{"compound": "cobalt monoboride (CoB)", "space_group": "P6₃/mmc, #194", "method": "DFT-PBEsol", "mass per unit volume [g cm⁻³]": 7.284, "average nearest-neighbor distance [Å]": 1.957, "a [Å]": 3.125, "lattice constant c [Å]": 3.760, "⟨d⟩ from the Co site to its 6 NNs [Å]": 2.034, "measured": "CoB (Pnma): density 7.25 g/cm³ (single crystal, 291 K, specific gravity)"}
{"compound": "Mg₂MnIBr₅", "space_group": "Cm, #8", "system": "AFM, alternating (110) planes", "method": "r²SCAN+rVV10", "mass per unit volume [g cm⁻³]": 4.144, "average nearest-neighbor distance [Å]": 2.684}
{"compound": "NbCo₂Pt", "space_group": "P4/mmm, #123", "method": "DFT-r2SCAN", "mass per unit volume [g cm⁻³]": 12.78, "average nearest-neighbor distance [Å]": 2.632, "a [Å]": 3.810, "lattice constant c [Å]": 3.632, "⟨d⟩ from the Nb site to its 12 NNs [Å]": 2.653}
{"compound": "Y2S2Se", "space_group": "Immm", "method": "DFT-PBEsol", "mass per unit volume [g cm⁻³]": 3.993, "average nearest-neighbor distance [Å]": 2.726, "a [Å]": 3.985, "b-axis lattice constant [Å]": 5.333, "lattice constant c [Å]": 12.56, "⟨d⟩ from the Y site to its 6 NNs [Å]": 2.745}
{"compound": "Cd₅SnSe₄Te₂", "space_group": "Pmm2, #25", "method": "DFT-PBEsol", "mass per unit volume [g cm⁻³]": 7.013, "average nearest-neighbor distance [Å]": 2.876, "a [Å]": 3.650, "b-axis lattice constant [Å]": 11.87, "lattice constant c [Å]": 6.841, "⟨d⟩ from the Cd site to its 6 NNs [Å]": 2.915}
{"compound": "Zr₅In₂C₃", "space_group": "R3̄m, #166", "method": "DFT-r2SCAN", "mass per unit volume [g cm⁻³]": 6.908, "average nearest-neighbor distance [Å]": 2.470, "a [Å]": 3.363, "lattice constant c [Å]": 53.15, "⟨d⟩ from the In site to its 12 NNs [Å]": 3.274}
{"compound": "CoNiIr", "space_group": "P3m1, #156", "method": "DFT-PBEsol", "mass per unit volume [g cm⁻³]": 14.32, "average nearest-neighbor distance [Å]": 2.484, "a [Å]": 2.600, "lattice constant c [Å]": 6.137, "⟨d⟩ from the Ir site to its 12 NNs [Å]": 2.592}
{"compound": "Cr₂NbWN₄", "space_group": "P3m1, #156", "method": "DFT-r2SCAN", "mass per unit volume [g cm⁻³]": 8.074, "average nearest-neighbor distance [Å]": 1.915, "a [Å]": 3.157, "lattice constant c [Å]": 10.40, "⟨d⟩ from the Nb site to its 4 NNs [Å]": 2.037}
{"compound": "MnNi₃Co₃Pt", "space_group": "P4mm, #99", "method": "DFT-PBEsol", "mass per unit volume [g cm⁻³]": 11.07, "average nearest-neighbor distance [Å]": 2.448, "a [Å]": 3.578, "lattice constant c [Å]": 7.065, "⟨d⟩ from the Ni site to its 12 NNs [Å]": 2.502}
{"compound": "OsIn₃", "space_group": "P4₂/mnm, #136", "method": "DFT-HSE06", "mass per unit volume [g cm⁻³]": 9.825, "average nearest-neighbor distance [Å]": 2.670, "a [Å]": 7.020, "lattice constant c [Å]": 7.335, "⟨d⟩ from the Os site to its 9 NNs [Å]": 2.772}
{"compound": "Al2B4N3As3", "space_group": "Amm2", "method": "r²SCAN+D3(BJ)", "mass per unit volume [g cm⁻³]": 3.481, "average nearest-neighbor distance [Å]": 1.697, "a [Å]": 6.668, "b-axis lattice constant [Å]": 3.158, "lattice constant c [Å]": 16.49, "average first-shell bond length around the Al site [Å]": 1.781}
{"compound": "VAg₈", "space_group": "I4/mmm, #139", "system": "AFM, alternating (101) planes", "method": "DFT-PBEsol", "mass per unit volume [g cm⁻³]": 10.19, "average nearest-neighbor distance [Å]": 2.838}
{"compound": "CuMnO2", "space_group": "R-3m", "method": "DFT-r2SCAN", "mass per unit volume [g cm⁻³]": 5.454, "average nearest-neighbor distance [Å]": 1.878, "a [Å]": 3.060, "lattice constant c [Å]": 16.95, "⟨d⟩ from the Mn site to its 6 NNs [Å]": 2.029, "measured": "CuMnO2 (crednerite, C2/m): density 5.3 g/cm³"}
{"compound": "SrCoIn", "space_group": "Pnma, #62", "method": "DFT-PBEsol", "mass per unit volume [g cm⁻³]": 6.554, "average nearest-neighbor distance [Å]": 2.811, "a [Å]": 7.459, "b-axis lattice constant [Å]": 4.368, "lattice constant c [Å]": 8.130, "⟨d⟩ from the Co site to its 9 NNs [Å]": 2.958}
{"compound": "La4SnSbTe2", "space_group": "P2/m", "method": "DFT-r2SCAN", "mass per unit volume [g cm⁻³]": 6.199, "average nearest-neighbor distance [Å]": 3.247, "a [Å]": 8.026, "b-axis lattice constant [Å]": 4.636, "lattice constant c [Å]": 8.029, "β (conventional cell) [degrees]": 109.5}
{"compound": "Fe₃Al₃Si", "space_group": "R3̄m, #166", "method": "DFT-r2SCAN", "mass per unit volume [g cm⁻³]": 5.285, "average nearest-neighbor distance [Å]": 2.402, "a [Å]": 7.820, "lattice constant c [Å]": 4.923, "⟨d⟩ from the Fe site to its 8 NNs [Å]": 2.417}